Task: estimate the r²SCAN result for Rb2K2AuBr2Cl (space group P2/m) (remark: doubtful).
Answer: mh* (harmonic average over directions) 1.994 mₑ

Q: What does HSE06+D3 give for ordered HfSe1.5Te0.5 (space group Pm)?
A: The volume per atom is 27 Å^3/atom.

Q: What does LDA give for VS (space group Pnma)?
A: The electronic density of states near the Fermi level (within about 0.2 eV) is 0.952 states/eV per atom.

Task: estimate the PET-OMat-S (machine-learned potential) result for a (110)-oriented Cu2LaF6 surface (space group C2/m) (d_slab = 14.7 Å).
Answer: γ_surf 0.3 J m-2

Task: estimate the HSE12 result for a (100)-oriented MnMg2Se3 surface (space group Imm2) (d_slab = 4.2 Å) (remark: not the ground state).
Answer: total magnetic moment per atom 0.8 Bohr magnetons per atom

Q: What does SevenNet-0 (machine-learned potential) give for Ga2Al2Pd2Sc3 (space group Pm)?
A: The isotropic shear modulus μ (Hill approximation) is 19.92 GPa, the VRH Young's modulus is 55.90 GPa, the ω_max(Γ) of the simulation cell is 288.4 cm^-1, the polycrystalline Poisson's ratio ν (Hill average) is 0.404, the longitudinal sound velocity vl (polycrystalline) is 4.710 km/s and the shear sound speed (polycrystalline) is 1.894 km/s.

Task: estimate the r²SCAN result for an As_i^{0} center in ordered GaP0.75As0.25 (space group Pm) (supercell size: 32 atoms).
Answer: net magnetic moment of the simulation cell (spin only) 1 μ_B and largest single-site spin moment (m_max) 0.285 μ_B

Task: estimate the HSE result for MgCd7Se6Te2 (space group C2).
Answer: theoretical widest DOS gap near the Fermi level EF 1.567 eV and theoretical HOMO-LUMO energy gap ΔEHL 1.567 eV

Task: estimate the GGA-PBEsol result for Ni2RhRu (space group I-4m2).
Answer: stiffness matrix element C13 208.1 GPa, stiffness matrix element C33 438.4 GPa, stiffness matrix element C44 182.6 GPa, polycrystalline Poisson's ratio ν (Hill average) 0.285, longitudinal sound velocity vl (polycrystalline) 6.466 km/s and shear sound speed (polycrystalline) 3.545 km/s

Task: estimate the GGA-PBEsol result for a (110)-oriented GaIn2Sb3 surface (space group C2/m) (d_slab = 8.6 Å) (remark: doubtful).
Answer: electronic density of states near the Fermi level (within about 0.2 eV) 0.370 states/eV per atom

Q: What does r²SCAN give for a (100)-oriented Ga5MoSc2 surface (space group I4mm) (d_slab = 12.3 Å)?
A: The γ_surf is 1.4 J m-2.

Task: estimate the PET-OMAD-S (machine-learned potential) result for a Vac_C^{0} center (site 2 of 3) in monoclinic V6C5 (space group C2/m) (33-atom cell, V-rich growth conditions).
Answer: formation energy E_f 0.0 eV